Calculated properties

CoPd<sub>5</sub> (space group P-62m) / DFT (LDA) / electronic density of states near the Fermi level (within about 0.2 eV): 1.463 states/eV per atom / spin polarisation in the vicinity of the Fermi level: -68.01 % / largest single-site spin moment (m<sub>max</sub>): 2.098 μB
Mo<sub>3</sub>Ag (space group Immm) / DFT (LDA) / E<sub>form</sub>: 0.42 eV atom⁻¹
MgCdPt<sub>2</sub>In<sub>2</sub> (space group P-4m2), ε<sub>biax</sub> = -1% in the (001) plane / r2SCAN+SOC / electronic density of states near the Fermi level (within about 0.2 eV): 0.403 states/eV per atom
SrPtCuZn (space group R3m) / PET-OMAD-S (machine-learned potential) / E<sub>form</sub>: -0.46 eV atom⁻¹
BaSrBi2S5 (space group Cm), +1.2% shear strain between [100] and [010] / SevenNet-l3i5 (machine-learned potential) / strain energy E<sub>s</sub>: 0.279 meV atom⁻¹ / shear stress component: 0.249 GPa
InMnVF<sub>6</sub> (space group P312) / DFT-PBEsol / magnetic moment per atom: 0.78 μ_B/atom
MnVCo<sub>6</sub>In<sub>4</sub> (space group C2/m) / GAM (remark: doubtful) / E<sub>form</sub>: 0.07 eV atom⁻¹
FrK<sub>3</sub>Br<sub>4</sub> (space group Cmmm) / DFT (r2SCAN) / calculated E<sub>g</sub> (direct): 4.675 eV
HfMo<sub>2</sub>SiC<sub>4</sub> (space group P3m1) / SevenNet-l3i5 (machine-learned potential) (remark: doubtful: it relaxed to a cell whose proportions differ from the given one's by over 8%) / modulus of rigidity (Hill average): 33.23 GPa / Young's modulus (Voigt–Reuss–Hill average): 94.49 GPa / elastic modulus C<sub>11</sub>: 260.2 GPa / elastic modulus C<sub>12</sub>: 160.5 GPa / elastic modulus C<sub>13</sub>: 163.8 GPa / elastic modulus C<sub>33</sub>: 323.4 GPa
ZrMo2VSi4 (space group Pmm2) / DFT-PBEsol / bulk modulus B<sub>0</sub>: 176 GPa
Sr<sub>2</sub>SnO<sub>2</sub>SeS (space group Cm), ε<sub>biax</sub> = -0.5% in the (100) plane / DFT (r2SCAN) / volume: 20.6 A^3/atom
Cd<sub>2</sub>Ge<sub>2</sub>As<sub>3</sub>P (space group C2) / hybrid DFT (HSE06) / E<sub>form</sub>: -0.16 eV atom⁻¹
Ga<sub>4</sub>SbP<sub>3</sub> (space group P-43m) / DFT (r2SCAN) / enthalpy of mixing ΔH<sub>mix</sub> from the F-43m end members GaP and GaSb: 65.74 meV atom⁻¹
LaAgAs (space group P6<sub>3</sub>/mmc) / PET-MAD-S 1.6 (machine-learned potential) / E<sub>form</sub>: -0.93 eV atom⁻¹
Mg4Rh3Ni (space group R-3m) / DFT (LDA) / E<sub>form</sub>: -0.37 eV atom⁻¹
Al<sub>3</sub>NP<sub>2</sub> (space group Imm2), pressure: 10 GPa / hybrid DFT (HSE06) / maximum distance from N to its first-shell neighbors: 1.969 angstrom / relative volume variation: -7.229 %